H-terminated Si0.5Ge0.5(100)-(2×1) (one H per dimer atom), reaction Si-H* + MoO2Cl2 → Si-(MoO2Cl2·H)*, 1.22 nm² cell / optB88-vdW//r²SCAN+rVV10 (remark: not checked against measurements; one random arrangement of the alloy) / reaction energy from the separated reactants to the adsorbed products -0.69 eV
bare copper(111), bis(cyclopentadienyl)nickel adsorbed, 0.88 nm² cell / r²SCAN+rVV10 / adsorption energy for molecular (undissociated) adsorption, negative if favorable -0.98 eV
bare ruthenium(0001), reaction Hf(NMe2)4 → C8H23HfN4* + H* (by C-H scission; Hf(NMe2)4 = tetrakis(dimethylamido)hafnium) at a full inhibitor layer of butylsilane (bound by SiH3(nBu) → SiC4H10* + H2; 6.3 per nm²), 1.57 nm² cell, gas at 10 Pa / transition-state theory on optB88-vdW//r²SCAN+rVV10 (remark: not checked against measurements; a surface atom is drawn up, over an unknown barrier; from a constrained structure, not a true saddle; the final products' energy is unknown; the inhibitors move aside, over an unknown barrier; the reference layer relaxed to a lower form; with estimated vibrations) / log10 of the site-normalised net rate (s⁻¹) at 150 °C, parallel reactions not considered -83.6 / log10 of the site-normalised net rate (s⁻¹) at 250 °C, parallel reactions not considered -68.9 / log10 of the site-normalised net rate (s⁻¹) at 350 °C, parallel reactions not considered -58.9
a-Si3N4 surface bearing 4.3 NH2 groups and 4.3 NH groups per nm², reaction CCTBA → Co2(CO)5(C6H10)* + CO (CCTBA = dicobalt hexacarbonyl tert-butylacetylene), 1.16 nm² cell / r²SCAN+rVV10 (remark: its edge-sharing tetrahedra may be unusually reactive; one patch of a glass that a learned potential made; the reference surface relaxed to a lower form; the slab has a lower form) / length of the new Co-N bond in the product 2.17 Å
non-crystalline HfO2 with 6.7 surface OH groups per square nanometer, reaction O-H* + HfCp(NMe2)3 → O-Hf(C5H5)(NMe2)2* + HNMe2 (HfCp(NMe2)3 = (cyclopentadienyl)tris(dimethylamido)hafnium) at a full inhibitor layer of 1,2,4-triazole (bound by triazole + OH* → C2H2N3* + H2O; 4.2 per nm²), less one molecule per cell,, 1.19 nm² cell / ωB97M-V//r²SCAN+rVV10 (remark: not checked against measurements; a surface atom is drawn up, over an unknown barrier; from a constrained structure, not a true saddle; one patch of a glass that a learned potential made; the top may be a constrained point on the way into the layer) / ΔE_TS (vs. separated reactants) 0.15 eV / increase in TS energy caused by the inhibitor, relative to the uninhibited surface, each at its best site 1.95 eV
amorphous SiO2 with 4.1 OH per nm², reaction O-H* + Cu(hfac)2 → O-Cu(hfac)* + Hhfac (Cu(hfac)2 = bis(hexafluoroacetylacetonato)copper) at a full inhibitor layer of (dimethylamino)trimethylsilane (bound by SiMe3(NMe2) + H* → SiC3H9* + C2H7N; 2.8 per nm²), 1.45 nm² cell, gas at 10 Pa / transition-state theory on rev-vdW-DF2//r²SCAN+rVV10 (remark: not checked against measurements; crowded by its periodic images; one patch of a glass that a learned potential made; the slab has a lower form; with estimated vibrations) / Arrhenius activation energy of the reaction from the adsorbed state at 250 °C 2.17 eV / log10[k(250 °C)/s⁻¹] for the adsorbed precursor state reacting -9.2
W(110), with half a layer of O in threefold hollows (2×1), reaction MoCl5 → MoCl4* + Cl* at a full inhibitor layer of butanethiol (bound by BuSH → C4H9S* + ½ H2; 5.3 per nm²), 1.70 nm² cell / r²SCAN+rVV10 (remark: an inhibitor lifts off the surface, over an unknown barrier; an unconfirmed saddle; includes a rearrangement of the surface; the inhibitors move aside, over an unknown barrier) / interatomic distance between the reacting molybdenum and chlorine atoms at the transition state 2.69 Å / interatomic distance between the reacting chlorine and tungsten atoms at the transition state 3.27 Å / interatomic distance between the reacting molybdenum and oxygen atoms at the transition state 4.14 Å
native oxide of molybdenum, modeled as amorphous MoO3 with 4.1 OH per nm², reaction C4H12NSi* + H2 → C4H13NSi + H* at a full inhibitor layer of bis(dimethylamino)dimethylsilane (bound by SiMe2(NMe2)2 + H* → SiC4H12N* + C2H7N; 2.0 per nm²), 1.46 nm² cell / HSE06-D3(BJ)//r²SCAN+rVV10 (remark: r2SCAN+rVV10 missed its lab check on layers' densities and losses; one patch of a glass that a learned potential made) / reaction energy including product desorption, relative to the separated reactants 1.84 eV
bare molybdenum(110), reaction C5H15N2Si* → CH3* + C4H12N2Si* at a full inhibitor layer of tris(dimethylamino)(methyl)silane (bound by SiMe(NMe2)3 → SiC5H15N2* + C2H6N*; 1.3 per nm²), 1.54 nm² cell / transition-state theory on optB88-vdW//r²SCAN+rVV10 (remark: r2SCAN+rVV10 missed its lab check on layers' densities and losses; a higher saddle may lie on the way; the products may lie far above their lowest places; with estimated vibrations) / lg(k_rev/s⁻¹), T = 250 °C 8.3
bare cobalt(0001), MoCl5 adsorbed on a full inhibitor layer of butanal (bound by butanal → C4H7O* + ½ H2; 6.1 per nm²), 1.47 nm² cell / optB88-vdW//r²SCAN+rVV10 (remark: not checked against measurements; the adsorbed precursor is ionized, so this holds only at about one per cell) / adsorption energy for molecular (undissociated) adsorption, negative if favorable -1.07 eV
clean TiN(100), bis(ethylcyclopentadienyl)ruthenium adsorbed on a full inhibitor layer of imidazole (bound by imidazole → C3H3N2* + ½ H2; 3.9 per nm²), less one molecule per cell,, 1.78 nm² cell / r²SCAN+rVV10 (remark: the inhibitors move aside, over an unknown barrier) / d(C_ads–Ti_surf), shortest 2.62 Å / h(Ru) of the precursor above the uppermost heavy atom of the unperturbed layer 0.4 Å / sum of the Bader net atomic charges over the adsorbed molecule 0.10 e
amorphous WO3 with 4.1 OH/nm² (model of the native oxide on W), reaction O-H* + MoCl5 → O-MoCl4* + HCl at a full inhibitor layer of acetic acid (bound by AcOH + OH* → C2H3O2* + H2O; 3.4 per nm²), less one molecule per cell,, 1.46 nm² cell, gas at 10 Pa / transition-state theory on rev-vdW-DF2//r²SCAN+rVV10 (remark: not checked against measurements; an unconfirmed saddle; may be too low, as electrons probably enter the slab's coarsely sampled conduction band; one patch of a glass that a learned potential made; with estimated vibrations) / log10[k(400 °C)/s⁻¹] for the adsorbed precursor state reacting 2.5
amorphous Al2O3 with 7.2 OH per nm², reaction O-H* + MoO2Cl2 → O-MoO2Cl* + HCl at a full inhibitor layer of (dimethylamino)dimethyl(octyl)silane (bound by SiMe2(nOct)(NMe2) + H* → SiC10H23* + C2H7N; 2.7 per nm²), 1.11 nm² cell, gas at 10 Pa / transition-state theory on r²SCAN+rVV10 (remark: not checked against measurements; an unconfirmed saddle; one patch of a glass that a learned potential made; the slab has a lower form; with estimated vibrations) / log10 of the site-normalised net rate (s⁻¹) at 250 °C, parallel reactions not considered -8.2 / log10 of the site-normalised net rate (s⁻¹) at 400 °C, parallel reactions not considered -6.8 / log10 of the site-normalised net rate (s⁻¹) at 550 °C, parallel reactions not considered -5.8
dimerized Si(100)-(2×1) surface saturated with one Cl atom per dimer atom, reaction Mo(PhEt)2 → Mo(PhEt)* + PhEt (Mo(PhEt)2 = bis(ethylbenzene)molybdenum), 1.18 nm² cell / r²SCAN+rVV10 (remark: this method missed its lab check on barriers; a lower path may exist; an electron probably moves on adsorption; from a constrained structure, not a true saddle; its electronic state is in doubt) / E_TS − E_IS, with the adsorbed state as initial state (IS) 2.25 eV